| Crystal | Symmetry | Functional | V/N [Å³ per atom] |
|---|---|---|---|
| hafnium monophosphide | Fm-3m | r²SCAN | 17.8 |
| Ag8Hg3FeGe4O16 | Imm2 | r²SCAN | 14.8 |